InNi<sub>6</sub> in R-3, #148 by DFT-PBEsol (remark: without LO-TO splitting) → maximum zone-center phonon frequency (no LO-TO splitting) 277 cm⁻¹
Cs<sub>2</sub>HI in P4/mbm, #127, biaxially strained by +0.5% in the (001) plane by PET-OMAD-S+D3(BJ) (machine-learned potential) (remark: without LO-TO splitting) → maximum zone-center phonon frequency (no LO-TO splitting) 651 cm⁻¹
Ni<sub>4</sub>Ru<sub>2</sub>NbTa in Pmm2, #25 by MACE-MPA-0 (machine-learned potential) (remark: without LO-TO splitting) → maximum zone-center phonon frequency (no LO-TO splitting) 232 cm⁻¹
C<sub>8</sub>H<sub>6</sub>I<sub>4</sub> in P-1, #2, pressurized to 3 GPa by PET-OMAD-S+D3(BJ) (machine-learned potential) (remark: without LO-TO splitting) → maximum zone-center phonon frequency (no LO-TO splitting) 3066 cm⁻¹
AuSrSe<sub>2</sub> in C2/m, #12 by DFT-PBEsol (remark: doubtful: the cells may differ in a second way, such as a distortion that only some of them made, so their differences needn't come from the stated change; without LO-TO splitting) → maximum zone-center phonon frequency (no LO-TO splitting) 203 cm⁻¹
Cu<sub>2</sub>Rh<sub>3</sub> in R-3m, #166 by DFT-HSE06 (remark: without LO-TO splitting) → maximum zone-center phonon frequency (no LO-TO splitting) 244 cm⁻¹
WV<sub>2</sub>Ge<sub>2</sub> in P4/mbm, #127 by DFT-PBEsol (remark: without LO-TO splitting) → maximum zone-center phonon frequency (no LO-TO splitting) 336 cm⁻¹
C<sub>18</sub>H<sub>10</sub>F<sub>2</sub>N<sub>2</sub>O<sub>4</sub> in P2<sub>1</sub>/c, #14 by rVV10 (remark: without LO-TO splitting) → maximum zone-center phonon frequency (no LO-TO splitting) 3156 cm⁻¹
ScLuLa<sub>2</sub>O<sub>6</sub> in P-6m2, #187 by SevenNet-0 (machine-learned potential) (remark: without LO-TO splitting) → maximum zone-center phonon frequency (no LO-TO splitting) 645 cm⁻¹
Au<sub>5</sub>CaSi<sub>2</sub> in Immm, #71 by PET-MAD-S 1.6 (machine-learned potential) (remark: without LO-TO splitting) → maximum zone-center phonon frequency (no LO-TO splitting) 361 cm⁻¹
Pb<sub>5</sub>S<sub>2</sub>SeTe<sub>2</sub> in I4mm, #107 by DFT-PBEsol (remark: without LO-TO splitting) → maximum zone-center phonon frequency (no LO-TO splitting) 214 cm⁻¹
γ-ZrH in P4<sub>2</sub>/mmc, #131, biaxially strained by -0.8% in the (001) plane by DFT-r2SCAN (remark: without LO-TO splitting) → maximum zone-center phonon frequency (no LO-TO splitting) 1331 cm⁻¹
KHgN3O6 in R3 by DFT-PBEsol (remark: without LO-TO splitting) → maximum zone-center phonon frequency (no LO-TO splitting) 1375 cm⁻¹
AlCoRuW in Pmmm, #47 by DFT (LDA) (remark: without LO-TO splitting) → maximum zone-center phonon frequency (no LO-TO splitting) 378 cm⁻¹
Ba6SnO8 in Fm-3m by rigid-ion Morse (force field) (remark: without LO-TO splitting) → maximum zone-center phonon frequency (no LO-TO splitting) 582 cm⁻¹
Mn<sub>4</sub>W<sub>2</sub>GeSi in P4/mmm, #123 by PET-OMat-S (machine-learned potential) (remark: without LO-TO splitting) → maximum zone-center phonon frequency (no LO-TO splitting) 340 cm⁻¹
Au<sub>6</sub>TaSb in P4/mmm, #123 by DFT-HSE06 (remark: without LO-TO splitting) → maximum zone-center phonon frequency (no LO-TO splitting) 138 cm⁻¹
Al<sub>2</sub>Rh<sub>2</sub>Y in I4/mmm, #139 by DFT-HSE06 (remark: without LO-TO splitting) → maximum zone-center phonon frequency (no LO-TO splitting) 350 cm⁻¹
InAuCo in Imma, #74 by PET-OMat-S (machine-learned potential) (remark: without LO-TO splitting) → maximum zone-center phonon frequency (no LO-TO splitting) 245 cm⁻¹
TmCsO<sub>2</sub> in R-3m, #166 by MACE-MPA-0 (machine-learned potential) (remark: without LO-TO splitting) → maximum zone-center phonon frequency (no LO-TO splitting) 444 cm⁻¹
AlFeMn<sub>14</sub> in Amm2, #38 by SevenNet-0 (machine-learned potential) (remark: without LO-TO splitting) → maximum zone-center phonon frequency (no LO-TO splitting) 411 cm⁻¹
Ni<sub>2</sub>CoFe in Pmmm, #47 by SevenNet-l3i5 (machine-learned potential) (remark: without LO-TO splitting) → maximum zone-center phonon frequency (no LO-TO splitting) 285 cm⁻¹
AlMn<sub>3</sub>V<sub>2</sub> in P4/mmm, #123 by PET-OMat-S (machine-learned potential) (remark: without LO-TO splitting) → maximum zone-center phonon frequency (no LO-TO splitting) 330 cm⁻¹
Sc2TaCo2 in Cmmm by MACE-MPA-0 (machine-learned potential) (remark: without LO-TO splitting) → maximum zone-center phonon frequency (no LO-TO splitting) 201 cm⁻¹
ZnMnGe in P4/nmm, on the lattice of MgMnGe by DFT-PBEsol (remark: without LO-TO splitting) → maximum zone-center phonon frequency (no LO-TO splitting) 244 cm⁻¹
MnZnF4 in Pnc2 by PET-OMat-S (machine-learned potential) (remark: not the ground state; without LO-TO splitting) → maximum zone-center phonon frequency (no LO-TO splitting) 460 cm⁻¹
C4HClN2S2 in P21/c, at 1 GPa by r²SCAN+D3(BJ) (remark: without LO-TO splitting) → maximum zone-center phonon frequency (no LO-TO splitting) 3171 cm⁻¹
Al<sub>2</sub>CuNi<sub>3</sub>Hf<sub>2</sub> in P3m1, #156 by SevenNet-0 (machine-learned potential) (remark: without LO-TO splitting) → maximum zone-center phonon frequency (no LO-TO splitting) 304 cm⁻¹
In<sub>6</sub>AuNiPd<sub>4</sub> in I4/mmm, #139 by DFT-PBEsol (remark: without LO-TO splitting) → maximum zone-center phonon frequency (no LO-TO splitting) 170 cm⁻¹
Sr<sub>4</sub>SSe<sub>3</sub> in Cmmm, #65 by PET-OMAD-S (machine-learned potential) (remark: without LO-TO splitting) → maximum zone-center phonon frequency (no LO-TO splitting) 195 cm⁻¹
MgPb2Zn3Te6 in Pmm2 by DFT-PBEsol (remark: without LO-TO splitting) → maximum zone-center phonon frequency (no LO-TO splitting) 276 cm⁻¹
TaScMg in I4mm, #107 by DFT-PBEsol (remark: without LO-TO splitting) → maximum zone-center phonon frequency (no LO-TO splitting) 248 cm⁻¹